With r2SCAN, we obtain for Ge1 Hf2 N1 (P6_3/mmc) a nearest neighbours (Hf–N) of 2.25 Å and a nearest neighbours (Hf–Ge) of 2.80 Å.
With r²SCAN+rVV10, we obtain for Tl2HgAuCl6 (thallium mercury gold chloride) (C2/m) an electrons per atom (filled shells, Tl 6s) of 2.0, a band centre from the valence band top (filled shells, Tl 6s) of -3.96 eV, an electrons per atom (filled shells, Tl 6p) of 0.7, an electrons per atom (filled shells, Hg 5d) of 9.9, a band centre from the valence band top (filled shells, Hg 5d) of -6.91 eV and an electrons per atom (filled shells, Au 5d) of 9.3.
With HSE06, we obtain for ScAgSn intermetallic (F-43m) a calculated band gap with spin-orbit coupling of 0.00 eV.
With r²SCAN+rVV10 shifted to the HSE06 gap, we obtain for Ag1 Br6 Te1 Tl1 (P312) a refractive index at long wavelengths of 2.33, an electronic permittivity of 5.41, a refractive index at 589 nm of 2.58, a birefringence at long wavelengths of 0.021, a birefringence at 589 nm of 0.050 and an onset of direct absorption at 1 per μm of 2.60 eV.
With r2SCAN, we obtain for La6CoGa3 intermetallic (P2_1/c) a mean Bader basin volume (La) of 26.2 Å³, a mean Bader basin volume (Co) of 22.9 Å³ and a mean Bader basin volume (Ga) of 33.2 Å³.
Calculations on Pd4Au3Ga intermetallic (I4/mmm) with r2SCAN yield an electrons per atom (filled shells, Ga 4p) of 2.0 and a band centre from the Fermi level (filled shells, Ga 4p) of -4.16 eV.
With r²SCAN+U, we obtain for K4SmNp3O12 (potassium samarium neptunium oxide) (P-1) a net moment without 4f moments of 2 μB per formula unit and a magnetisation without 4f moments of 0.073 T.
With HSE06, we obtain for Ag3Mo2O8 (silver molybdenum oxide) (Cmce) a sizes of the largest moments within atomic spheres (Ag) of 0.28 μB.